1. PtRu3Ni2Si3 (platinum ruthenium nickel silicide) [No. 38]: PBEsol mass density 10.38 g/cm3, mean NN distance 2.316 Å, lattice constant a 3.750 Å, b-axis lattice constant 9.969 Å, lattice parameter c 5.989 Å, average distance from Ru to its 11 nearest neighbors 2.687 Å
2. Hf2MoWO10 (hafnium molybdenum tungsten oxide) [No. 8]: PBE mass density 6.756 g/cm3, mean NN distance 1.895 Å, lattice constant a 7.881 Å, b-axis lattice constant 7.621 Å, lattice parameter c 6.611 Å, ∠(a, c) of the conventional cell 99.42 deg
3. BaSrSbVO6 [F-43m]: PBEsol mass density 6.397 g/cm3, mean NN distance 2.163 Å, lattice constant a 8.003 Å, average distance from Ba to its 12 nearest neighbors 2.829 Å, average distance from Sr to its 12 nearest neighbors 2.829 Å
4. ZnCdHg8S10 (zinc cadmium mercury sulfide) [No. 21]: PBE mass density 6.676 g/cm3, mean NN distance 2.538 Å, lattice constant a 5.934 Å, b-axis lattice constant 29.71 Å, lattice parameter c 5.934 Å, average distance from Cd to its 4 nearest neighbors 2.585 Å